At the r2SCAN+U level, Fe2MnO24P6Ti3 (P1, triclinic) shows an electron effective mass m_e* at 2° to [111] of 26 mₑ. At the r2SCAN meta-GGA level, CdCu2GeS2Te2 (C2, monoclinic) shows a m_e* (⊥ bc) of 0.094 mₑ, an electron effective mass along b of 0.11 mₑ and a conduction-band effective mass along c of 0.12 mₑ. At the r2SCAN+rVV10 level, Cl11IrLa6 (C2/m, monoclinic) shows an electron effective mass at 12° from the c axis of 3.1 mₑ, an electron effective mass at 12° from the normal to the bc plane of 8.8 mₑ and an electron effective mass along b of 18 mₑ. According to r2SCAN meta-GGA, silver niobate (R-3, rhombohedral) has an ab-plane effective electron mass of 4.4 mₑ and a conduction-band effective mass along c of 0.96 mₑ. At the r2SCAN meta-GGA level, calcium magnesium metasilicate (C2/c, monoclinic) shows an electron mass 7° off the ab-plane normal of 0.46 mₑ, an electron effective mass along b of 0.49 mₑ and an electron effective mass at 7° from the a axis of 0.52 mₑ. At the r2SCAN+U level, copper cobaltite (I41/amd, tetragonal) shows an ab-plane effective electron mass of 5.5 mₑ and a conduction-band effective mass along c of 3.0 mₑ. According to r2SCAN+rVV10, C3H6N7NaO2 (C2/c) has an electron effective mass at 4° from the c axis of 9.1 mₑ, an electron effective mass along b of 12 mₑ and an electron effective mass at 4° from the normal to the bc plane of 14 mₑ. At the r2SCAN meta-GGA level, CsCe(SeO4)2 (P-3) shows an ab-plane effective electron mass of 11 mₑ. According to r2SCAN meta-GGA, TmCu3S3 (R-3) has an ab-plane effective electron mass of 0.83 mₑ and a conduction-band effective mass along c of 0.88 mₑ. According to r2SCAN meta-GGA, CaGeP2 (I-42d, tetragonal) has an ab-plane effective electron mass of 0.58 mₑ and a conduction-band effective mass along c of 0.49 mₑ. According to r2SCAN+rVV10, As6Ba4Cd3Li2 (Cmcm, orthorhombic) has an effective mass of electrons along the crystallographic a axis of 0.41 mₑ, an electron effective mass along b of 0.58 mₑ and a conduction-band effective mass along c of 0.72 mₑ. At the r2SCAN meta-GGA level, ordered Ga0.5Al0.5N (Pmc21, orthorhombic) shows a conduction-band effective mass along c of 0.26 mₑ, an effective mass of electrons along the crystallographic a axis of 0.26 mₑ and an electron effective mass along b of 0.28 mₑ. At the r2SCAN meta-GGA level, F5RbTe (Pnma, orthorhombic) shows an effective mass of electrons along the crystallographic a axis of 1.1 mₑ, an electron effective mass along b of 1.2 mₑ and a conduction-band effective mass along c of 3.1 mₑ. According to r2SCAN meta-GGA, BaPd(NO2)4·H2O (P21/c) has an electron effective mass along b of 5.6 mₑ, an electron effective mass at 7° from the a axis of 12 mₑ and an electron mass 7° off the ab-plane normal of 16 mₑ. According to r2SCAN meta-GGA, O6Si2Ti (C2/c, monoclinic) has an electron effective mass along b of 7.0 mₑ and an electron effective mass at 10° from the c axis of 10 mₑ. According to r2SCAN meta-GGA, Mg5O6Zn (C2/m, monoclinic) has an electron effective mass at 28° from the normal to the bc plane of 0.36 mₑ, an electron effective mass along b of 0.36 mₑ and an electron effective mass at 28° from the c axis of 0.36 mₑ. At the r2SCAN meta-GGA level, Zn2InCr3S8 (R-3m) shows an ab-plane effective electron mass of 0.75 mₑ and a conduction-band effective mass along c of 1.8 mₑ. According to r2SCAN+rVV10, LaAsTe (Pnma) has an electron effective mass along b of 0.20 mₑ, an effective mass of electrons along the crystallographic a axis of 0.24 mₑ and a conduction-band effective mass along c of 0.30 mₑ. At the r2SCAN+rVV10 level, I12RhTb7 (R-3, rhombohedral) shows an ab-plane effective electron mass of 4.1 mₑ and a conduction-band effective mass along c of 1.4 mₑ. At the r2SCAN+rVV10 level, AgGaSe4Sn (I-4, tetragonal) shows an ab-plane effective electron mass of 0.17 mₑ and a conduction-band effective mass along c of 0.26 mₑ. At the r2SCAN+U+rVV10 level, Br6CrSr2 (P21/c, monoclinic) shows an electron effective mass at 6° from the c axis of 8.2 mₑ, an electron effective mass along b of 21 mₑ and an electron effective mass at 6° from the normal to the bc plane of 21 mₑ. At the r2SCAN meta-GGA level, F6Na4O2 (P-1, triclinic) shows an electron effective mass at 2° from the a axis of 1.4 mₑ and an electron effective mass at 13° from the c axis of 26 mₑ. At the r2SCAN+rVV10 level, K2HoYTe4 (P2/m) shows an electron mass 3° off the ab-plane normal of 0.76 mₑ and an electron mass transverse to that direction of 0.44 mₑ. At the r2SCAN+rVV10 level, CsBaMnS4 (P21/m) shows an electron effective mass at 8° from the a axis of 0.94 mₑ, an electron effective mass along b of 1.0 mₑ and an electron mass 8° off the ab-plane normal of 6.9 mₑ. At the r2SCAN+U+rVV10 level, Cl4H2Mn (C2/m, monoclinic) shows an electron effective mass along b of 0.86 mₑ and an electron effective mass m_e* at 17° to [10−1] of 3.3 mₑ. At the r2SCAN+U+rVV10 level, TiOCl (Pmmn) shows an electron effective mass along b of 0.84 mₑ and an effective mass of electrons along the crystallographic a axis of 42 mₑ. At the r2SCAN+U+rVV10 level, BrCr3I6Se (P3m1, trigonal) shows an ab-plane effective electron mass of 0.68 mₑ and a conduction-band effective mass along c of 1.6 mₑ. At the r2SCAN+rVV10 level, AlSe (P63/mmc) shows an ab-plane effective electron mass of 0.47 mₑ and a conduction-band effective mass along c of 0.52 mₑ. At the r2SCAN+rVV10 level, Ca2I2Te (P-3m1, trigonal) shows an ab-plane effective electron mass of 0.46 mₑ and a conduction-band effective mass along c of 0.91 mₑ. According to r2SCAN+rVV10, AgAlTeS (I212121) has a conduction-band effective mass along c of 0.21 mₑ, an electron effective mass along b of 0.24 mₑ and an effective mass of electrons along the crystallographic a axis of 0.26 mₑ. At the r2SCAN meta-GGA level, MgO6Ti2Zn (R3, rhombohedral) shows an ab-plane effective electron mass of 3.0 mₑ and a conduction-band effective mass along c of 10 mₑ. According to r2SCAN meta-GGA, AlCa2GaO5 (Ima2, orthorhombic) has an effective mass of electrons along the crystallographic a axis of 0.46 mₑ, a conduction-band effective mass along c of 0.46 mₑ and an electron effective mass along b of 0.50 mₑ.